First-principles data

RuCp2 adsorbed on θ-TaN(0001), with a full layer of NH in the places of the next N, coverage 1.12 per nm², intact by vdW-DF2 (remark: not checked against measurements; an idealized termination) -> E_slab+ads − E_slab − E_ads,free -0.52 eV
bare (100) face of TiN, reaction [CH3S]* + Ru(EtCp)2 → EtCp* + [CH3S]Ru(EtCp) (Ru(EtCp)2 = bis(ethylcyclopentadienyl)ruthenium) at a full inhibitor layer of methanethiol (bound by MeSH → CH3S* + ½ H2; 6.2 per nm²), 10 Pa gas pressure, 1.78 nm² cell by transition-state theory on optB88-vdW//r²SCAN+rVV10 (remark: not checked against measurements; from a constrained structure, not a true saddle; the final products' energy is unknown; with estimated vibrations) -> log10 of the net rate per site in s⁻¹ at 150 °C, ignoring competing reactions -62.7, log10 of the net rate per site in s⁻¹ at 250 °C, ignoring competing reactions -50.9, log10 of the net rate per site in s⁻¹ at 350 °C, ignoring competing reactions -42.8
the gas-phase reaction Al(MeCp)(CH3)2 → AlH(CH3)2 + cyclo[C(CH2)CHCHCHCH] by RPBE//PBE0-D3(BJ) (remark: the same calculation in ωB97M-V missed its lab check) -> ΔrH(298 K) 140.8 kJ/mol
CH3C(CH)NH2* → CH3C(C)NH2* + H* on Rh(111) by RPBE//rev-vdW-DF2 (remark: not checked against measurements) -> reaction energy relative to isolated adsorbed species, without coadsorbate interactions -0.14 eV
interstitial H in amorphous InGaZnO4 of low density (4.75 g/cm³), 168-atom sample no. 6 by HSE06 + transition-state theory with r²SCAN prefactors (remark: a learned potential made the glass; the activation energy is too high, to judge by measurements) -> log10 of the defect diffusion coefficient in cm²/s for charge state +1 at 100 °C -20.8, log10 of the defect diffusion coefficient in cm²/s for charge state +1 at 200 °C -16.8, log10 of the defect diffusion coefficient in cm²/s for charge state +1 at 300 °C -14.2, log10 of the defect diffusion coefficient in cm²/s for charge state +1 at 400 °C -12.3
180° domain wall on (010) in ferroelectric orthorhombic Pca2_1 Hf0.5Zr0.5O2 with La substituted for Hf at the wall, tetragonal pattern preserved, polar layers aligned, layered cation ordering alternating along c, charge state -1, defect at (0, 0, 0) in the nonpolar parent cell, one defect per 53 Å² of wall area, wall motion with O remaining inside its cation tetrahedron by HSE06 on r²SCAN+rVV10 geometries (remark: not checked against measurements; the wall slides freely from some places; a well on the path isn't counted; uncorrected for its images' field, which can attract the wall) -> overall activation energy for the domain wall to cross the defect, easier direction 0.330 eV, overall activation energy for the domain wall to cross the defect, harder direction 0.483 eV
α-quartz GeO2 (space group P3121), B on Ge's site, charge 0, spin 1/2, about C1 symmetry, nucleus: Ge with 4 O at 1.74 Å, 4.43 Å from the atom with the most spin by DD-PBE0 on HSE06 geometries (remark: the isotropic part lacks core polarization) -> ⁷³Ge isotropic HF parameter a 0.74 MHz, ⁷³Ge anisotropic hf coupling A_aniso (A∥ = A_iso + 2A_aniso) -0.01 MHz
glassy SiO2, one Kr atom, bottleneck of one cell, ring = 9 Si + 9 O, d(bottleneck center–nearest atom) = 2.18 Å in the unperturbed host, guest–host d_min = 2.70 Å for Kr···O by r²SCAN+rVV10 (remark: not checked against measurements; a learned potential made the glass) -> energy barrier for permeation from the gas phase to the highest saddle point on the most favourable path through the glass 1.63 eV, Ea for diffusion (highest transition state on the easiest route through the glass vs. the most stable site) 1.99 eV, ΔZPE (permeation barrier) 0.02 eV
initially clean NiAl(110) after adsorption of 1.1 S atoms per nm², cell area 0.92 nm² by r²SCAN+rVV10 (remark: this method missed its lab check on level shifts) -> surface work function 4.93 eV, work function shift with respect to the unmodified surface 0.06 eV
TaCl5(OH2) → TaCl4(OH2) + Cl (gas phase) by B2GP-PLYP-D3(BJ)//ωB97X-D3(BJ) (remark: not checked against measurements) -> D_0 3.77 eV
silicon (100) surface in the 2×1 reconstruction with one hydrogen atom at each end of every dimer, etch step (*Si)2(*SiH)CH + HCl(g) → (*Si)2CH2 + *SiHCl (HCl breaking the C-Si dimer bond; C in place of the reacting Si atom), in-plane cell area of 1.18 nm² by rev-vdW-DF2//r²SCAN+rVV10 (remark: r2SCAN+rVV10 missed its lab check on barriers) -> ΔE‡ relative to the adsorbed reactants 1.59 eV, ETS (relative to separated reactants) 1.34 eV, Ea (reverse) 3.07 eV, overall energy barrier (largest rise from any state to a later one) 1.59 eV
the reaction Ti(N(CH3)2)2Cl2(g) + 15/4 [AlH(CH3)2]2(g) → Al3Ti(s) + 2 Al(N(CH3)2)(CH3)2(g) + 2 Al(CH3)2Cl(g) + 1/2 AlH2(CH3)(g) + 13/2 CH4(g) by rev-vdW-DF2 (remark: this method missed its lab check, putting depositions too far uphill) -> electronic energy change of the reaction, ΔE -2.51 eV, reaction free energy at 200 °C with each gas at 1 bar -5.75 eV, reaction free energy at 300 °C with each gas at 1 bar -6.47 eV, reaction free energy at 400 °C with each gas at 1 bar -7.17 eV